## HfZrTi2N4 (Fmmm)
LAK results
density of states within about 0.4 eV of the Fermi level: 0.409 states/eV per atom

## Co3Ni2Si10 (C2/m), +1.5% shear strain between [010] and [001]
DFT-LDA results
density of states within about 0.4 eV of the Fermi level: 0.208 states/eV per atom
energy relative to the unstrained cell: 0.640 meV/atom
shear stress: 1.105 GPa

## B2 PbTe
DFT (PBEsol) results
density of states within about 0.4 eV of the Fermi level: 0.560 states/eV per atom
energy relative to the rocksalt structure: 186.7 meV/atom

## WReS2Se2 (P-3m1, trigonal)
rSCAN results
density of states within about 0.4 eV of the Fermi level: 0.424 states/eV per atom